When tantalum segregated at the Cu(111)∥Ru(0001) coincidence interface (one solute atom per 0.72 nm², matched at 13:12 surface cells, rotated by 16.1°, Ru strained by -2.7% and -2.7%) is calculated with RPBE (remark: the same calculation in r2SCAN missed its lab check; an idealized interface, with no sites tried inside the Ru; the conductor would break within itself first), the Rice-Wang change in the work of separation per solute atom (negative if embrittling) (solute on the Ru fracture surface) is 0.78 eV.

We ran RPBE on interfacial Mn in the Mo(110)/SiO₂(0001) coincidence interface (crystalline SiO₂, α-quartz structure, O-terminated) (one solute atom per 1.19 nm², matched at 17:6 surface cells, rotated by 4.7°, SiO2 strained by -0.9% and -4.3%) (remark: the same calculation in r2SCAN missed its lab check; an idealized interface, with no sites tried inside the SiO2; the partner has distorted; the conductor would break within itself first; the fracture surfaces are metastable; the bare oxygen-rich face may have a lower form) and found that its Rice-Wang change in the work of separation per solute atom (negative if embrittling) (solute on the Mo fracture surface) is 0.07 eV.

We ran r2SCAN on interstitial B at the metastable form of the coincidence interface of Al-terminated θ-CuAl2(001) with Ta-terminated WC-type TaN(0001) (one solute atom per 1.08 nm², matched at 3:15 surface cells, rotated by 15°, TaN strained by 0.1% and -3.7%) (remark: this method missed its lab check; an idealized interface, with no sites tried inside the TaN; the clean interface may be only metastable; the fracture surfaces are metastable; the host has moments that may be an artifact; the conductor would break within itself first) and found that its Rice-Wang change in the work of separation per solute atom (negative if embrittling) (solute on the TaN fracture surface) is 0.42 eV and its change in the work of separation per area (solute on the TaN fracture surface) is 0.06 J/m².

We ran PBEsol on C at the coincidence interface of Ru(0001) with bcc Ta(110) (one solute atom per 0.76 nm², matched at 6:5 surface cells, rotated by 19.5°, Ta strained by 0.2% and -1.8%) (remark: the same calculation in r2SCAN missed its lab check; an idealized interface, with no sites tried inside the Ta; the conductor would break within itself first) and found that its Rice-Wang change in the work of separation per solute atom (negative if embrittling) (solute on the Ru fracture surface) is 0.14 eV.

When interstitial C at the coincidence interface of Al-terminated θ-CuAl2(001) with Ti(0001) (one solute atom per 1.08 nm², matched at 3:15 surface cells, rotated by 15°, Ti strained by 0.1% and -3.6%) is calculated with PBEsol (remark: the same calculation in r2SCAN missed its lab check; an idealized interface, with no sites tried inside the Ti; the partner has distorted; the interface was relaxed in a higher electronic state; the conductor would break within itself first), the Rice-Wang change in the work of separation per solute atom (negative if embrittling) (solute on the CuAl2 fracture surface) is 2.46 eV.

When H at the Σ11 (113)[1-10] symmetric tilt grain boundary in fcc Rh (one solute atom per 0.84 nm²) is calculated with r2SCAN (remark: only its sign was checked against measurements), the Rice-Wang change in the work of separation per solute atom (negative if embrittling) (solute at its most stable site on either fracture surface) is -0.74 eV and the change in the work of separation per area (solute at its most stable site on either fracture surface) is -0.14 J/m².

We ran PBEsol on S at the Mo(110)/TiN(001) coincidence interface (one solute atom per 0.84 nm², matched at 12:10 surface cells, rotated by 26.2°, TiN strained by -1.9% and -4.1%) (remark: the same calculation in r2SCAN missed its lab check; an idealized interface, with no sites tried inside the TiN; the fracture surfaces are metastable) and found that its Rice-Wang change in the work of separation per solute atom (negative if embrittling) (solute on the Mo fracture surface) is -1.26 eV.

When H at the Mo(110)/β-Si₃N₄(0001) coincidence interface (one solute atom per 1.05 nm², matched at 15:2 surface cells, rotated by 19.5°, Si3N4 strained by 3.6% and 1.5%) is calculated with r2SCAN (remark: this method missed its lab check; an idealized interface, with no sites tried inside the Si3N4; the fracture surfaces are metastable; may not be fully relaxed), the Rice-Wang change in the work of separation per solute atom (negative if embrittling) (solute on the Mo fracture surface) is -0.30 eV and the change in the work of separation per area (solute on the Mo fracture surface) is -0.05 J/m².

We ran PBEsol on F at the (10-11)[1-210] symmetric tilt grain boundary in hcp Ru (one solute atom per 0.66 nm²) (remark: only its sign in r2SCAN was checked against measurements) and found that its Rice-Wang change in the work of separation per solute atom (negative if embrittling) (solute left where the cleavage finds it) is -3.21 eV.

When Cl substituting for Al at the coincidence interface of Al3Sc(111) with O-terminated α-quartz SiO2(0001) (one solute atom per 0.87 nm², matched at 3:4 surface cells, rotated by 30°, SiO2 strained by 1.7% and 1.7%) is calculated with PBEsol (remark: the same calculation in r2SCAN missed its lab check; an idealized interface, with no sites tried inside the SiO2; the partner has distorted; a lower structure may exist; a lower, rearranged form isn't counted; the conductor would break within itself first; the fracture surfaces are metastable; the bare oxygen-rich face may have a lower form), the Rice-Wang change in the work of separation per solute atom (negative if embrittling) (solute on the Al3Sc fracture surface) is -0.25 eV.

When Mn at the Ir(111)/β-Si₃N₄(0001) coincidence interface (one solute atom per 1.60 nm², matched at 25:3 surface cells, rotated by 30°, Si3N4 strained by 3.2% and 3.2%) is calculated with PBEsol (remark: the same calculation in r2SCAN missed its lab check; an idealized interface, with no sites tried inside the Si3N4; includes a transfer of charge that parted faces wouldn't have), the Rice-Wang change in the work of separation per solute atom (negative if embrittling) (solute on the Si3N4 fracture surface) is 0.81 eV.

When S substituting for Al at the Σ5 (210)[001] symmetric tilt grain boundary in L12 Al3Sc (one solute atom per 1.12 nm²) is calculated with RPBE (remark: not checked against measurements), the Rice-Wang change in the work of separation per solute atom (negative if embrittling) (solute at its most stable site on either fracture surface) is -1.51 eV.